First-principles data

crystal & space group & functional & remark & result \\
\hline
Ca3 Sb4 Sr2 & P2₁/c, monoclinic & HSE06+SOC & - & ni at 300 K 4.3e+15 cm⁻³; ni at 600 K 1.8e+18 cm⁻³; ni at 900 K 1.8e+19 cm⁻³ \\
Cl4 K2 Pd1 & P4/mmm, tetragonal & r2SCAN+SOC & - & ni at 900 K 2.7e+16 cm⁻³ \\
AgI & F-43m & r2SCAN+SOC & - & ni at 900 K 1.6e+15 cm⁻³ \\
Cu1 K2 Nb1 Se4 & Fddd, orthorhombic & r2SCAN+SOC & - & ni at 900 K 6.4e+15 cm⁻³ \\
Cu1 In3 P2 S2 & P4̄m2, tetragonal & r2SCAN+SOC & The undoped crystal's own electrons and holes change the coefficient by 10 μV/K or more up to 10¹⁸ per cm³ at 300 K, up to 10¹⁹ at 600 K and up to 10²⁰ at 900 K, and the second set's often at heavier doping and lower temperature too. Those values, of which some even have their sign reversed, hang on the gap, and on giving electrons and holes the same relaxation time. r2SCAN usually makes a gap too narrow. HSE06 gives these bands a gap of 1.02 eV & ni at 300 K 2.8e+16 cm⁻³; ni at 600 K 1.4e+18 cm⁻³; ni at 900 K 6.9e+18 cm⁻³ \\
Bi1 Er1 & Fm3̄m, cubic & HSE06 hybrid DFT & - & ni at 300 K 4.1e+20 cm⁻³; ni at 600 K 4.3e+20 cm⁻³; ni at 900 K 4.5e+20 cm⁻³ \\
Ge2 Mg1 Tb2 & P4/mbm, tetragonal & r2SCAN+SOC & The undoped crystal's own electrons and holes change the coefficient by 10 μV/K or more up to 10²¹ per cm³ at 300 K, up to 10²¹ at 600 K and up to 10²¹ at 900 K, and the second set's often at heavier doping and lower temperature too. Those values hang on the overlap, and on giving electrons and holes the same relaxation time. r2SCAN can close a real gap. In the DFT code and without spin-orbit coupling, HSE06 gives these bands no gap & ni at 300 K 1e+21 cm⁻³; ni at 600 K 1.1e+21 cm⁻³; ni at 900 K 1.2e+21 cm⁻³ \\
Be1 Li1 Sb1 & P6₃mc, hexagonal & HSE06+SOC & - & ni at 600 K 8.7e+14 cm⁻³; ni at 900 K 6.8e+16 cm⁻³ \\
Ge1 Na2 Zn1 & Cmcm, orthorhombic & HSE06+SOC & - & ni at 300 K 2.4e+19 cm⁻³; ni at 600 K 4.5e+19 cm⁻³; ni at 900 K 7.7e+19 cm⁻³ \\
beta-InSe & - & r2SCAN+SOC & The undoped crystal's own electrons and holes change the coefficient by 10 μV/K or more up to 10¹⁸ per cm³ at 900 K, and the second set's often at heavier doping and lower temperature too. Those values hang on the gap, and on giving electrons and holes the same relaxation time. r2SCAN usually makes a gap too narrow. HSE06 gives these bands a gap of 1.18 eV & ni at 600 K 2.7e+15 cm⁻³; ni at 900 K 8.8e+16 cm⁻³ \\
Sb1 Se3 Si1 & R3̄, rhombohedral & r2SCAN+SOC & The undoped crystal's own electrons and holes change the coefficient by 10 μV/K or more up to 10¹⁹ per cm³ at 900 K, and the second set's often at heavier doping and lower temperature too. Those values hang on the gap, and on giving electrons and holes the same relaxation time. r2SCAN usually makes a gap too narrow. HSE06 gives these bands a gap of 0.89 eV & ni at 600 K 3.4e+16 cm⁻³; ni at 900 K 7.8e+17 cm⁻³ \\
I4 La1 Sr1 & C2/c, monoclinic & r2SCAN+SOC & The undoped crystal's own electrons and holes change the coefficient by 10 μV/K or more up to 10²⁰ per cm³ at 300 K, up to 10²⁰ at 600 K and up to 10²⁰ at 900 K, and the second set's often at heavier doping and lower temperature too. Those values hang on the overlap, and on giving electrons and holes the same relaxation time. r2SCAN can close a real gap & ni at 300 K 6.2e+19 cm⁻³; ni at 600 K 1e+20 cm⁻³; ni at 900 K 1.6e+20 cm⁻³ \\
Cd2 Hg1 Te3 & Cc, monoclinic & r2SCAN+SOC & The undoped crystal's own electrons and holes change the coefficient by 10 μV/K or more up to 10¹⁸ per cm³ at 600 K and up to 10¹⁹ at 900 K, and the second set's often at heavier doping and lower temperature too. Those values, of which some even have their sign reversed, hang on the gap, and on giving electrons and holes the same relaxation time. r2SCAN usually makes a gap too narrow. HSE06 gives these bands a gap of 0.72 eV & ni at 300 K 1.2e+15 cm⁻³; ni at 600 K 1.6e+17 cm⁻³; ni at 900 K 1.1e+18 cm⁻³ \\
BaCaPb & Pnma & r2SCAN+SOC & The undoped crystal's own electrons and holes change the coefficient by 10 μV/K or more up to 10¹⁹ per cm³ at 600 K and up to 10²⁰ at 900 K, and the second set's often at heavier doping and lower temperature too. Those values, of which some even have their sign reversed, hang on the gap, and on giving electrons and holes the same relaxation time. r2SCAN usually makes a gap too narrow. HSE06 gives these bands a gap of 0.38 eV & ni at 300 K 4.8e+16 cm⁻³; ni at 600 K 3.1e+18 cm⁻³; ni at 900 K 2e+19 cm⁻³ \\
Ag2 Cd1 Ge1 Se2 Te2 & Fmm2, orthorhombic & r2SCAN+SOC & The undoped crystal's own electrons and holes change the coefficient by 10 μV/K or more up to 10¹⁹ per cm³ at 300 K, up to 10²⁰ at 600 K and up to 10²⁰ at 900 K, and the second set's often at heavier doping and lower temperature too. Those values, of which some even have their sign reversed, hang on the gap, and on giving electrons and holes the same relaxation time. r2SCAN usually makes a gap too narrow. HSE06 gives these bands a gap of 0.41 eV & ni at 300 K 9.4e+17 cm⁻³; ni at 600 K 5.6e+18 cm⁻³; ni at 900 K 1.9e+19 cm⁻³ \\
Bi1 O3 Zn1 & R3, rhombohedral & r2SCAN+SOC & The undoped crystal's own electrons and holes change the coefficient by 10 μV/K or more up to 10¹⁸ per cm³ at 600 K and up to 10¹⁹ at 900 K, and the second set's often at heavier doping and lower temperature too. Those values, of which some even have their sign reversed, hang on the gap, and on giving electrons and holes the same relaxation time. r2SCAN usually makes a gap too narrow. HSE06 gives these bands a gap of 1.46 eV & ni at 600 K 1.3e+17 cm⁻³; ni at 900 K 3.3e+18 cm⁻³ \\